Cs3Mn2Br8 (R-3m, rhombohedral)
functional: r²SCAN
⟨μ_spin(Mn)⟩ including induced moments: 4.49 μ_B

ScCoSb (F-43m, cubic)
functional: r²SCAN
⟨μ_spin(Co)⟩ including induced moments: 0.86 μ_B

Sr2MnGaO5 (Ima2, orthorhombic)
functional: r²SCAN
⟨μ_spin(Mn)⟩ including induced moments: 3.89 μ_B

BiCuIrO6 (Pc, monoclinic)
functional: r²SCAN+U
⟨μ_spin(Cu)⟩ including induced moments: 1 μ_B
⟨μ_spin(Ir)⟩ including induced moments: 2 μ_B

TlFeW2O8 (P-3m1, trigonal)
functional: r²SCAN+U
⟨μ_spin(Fe)⟩ including induced moments: 5 μ_B

LiMnInCl6 (P42nm, tetragonal)
functional: r²SCAN+U
⟨μ_spin(Mn)⟩ including induced moments: 5 μ_B

MgVPt2 (P4/mmm, tetragonal)
functional: r²SCAN
⟨μ_spin(V)⟩ including induced moments: 1.7 μ_B

CrBrF6 (P21)
functional: r²SCAN+rVV10
⟨μ_spin(Cr)⟩ including induced moments: 3 μ_B